First-principles data

At the r2SCAN+rVV10 level, one Xe atom in amorphous SiCN:H dielectric whose H atomic fraction is 39% (represented by Si36N22C28H54) (static geometry at the minimum-energy site of one simulation cell, centre 2.96 Å from the closest atom of the guest-free glass, closest contact Xe···H = 3.05 Å) (remark: the glass is a bond-switching model) shows a Bader topological charge of Xe of 0.02 e, a largest shift in position of a host atom of 0.12 Å and a deformation energy of the glass of 0.01 eV.
At the r2SCAN+rVV10 level, one Xe atom in densified amorphous SiO2 (at one cell's lowest site, centred 2.95 Å from the nearest atom of the undisturbed glass, closest contact Xe to O 3.15 Å, at rest) (remark: the glass is a bond-switching model) shows a Bader topological charge of Xe of 0.05 e, a largest shift in position of a host atom of 0.21 Å and a deformation energy of the glass of 0.08 eV.